clean Mo(110) surface, surface Mo atom (bonded to 10 Mo, and to Zn of the adsorbate; level with the adsorbate-free surface's top heavy atom; one of 3 alike) beside the adsorbed product of the step ZnEt2 → ZnEt* + Et*, coverage 0.89 per nm²
functional: r2SCAN on r2SCAN+rVV10 geometries
remark: the product may have lower forms
Bader charge on Mo in the ground state: -0.03 e
Bader charge of Mo with the core hole (hole charge included): -0.48 e
range (max − min) of Mo 3d5/2 shifts over like atoms in the initial-state approximation: 0.07 eV